DFT results

When BaAs2P in C2/m is calculated with r²SCAN+rVV10, the formation energy from the elements is -0.8 eV atom⁻¹.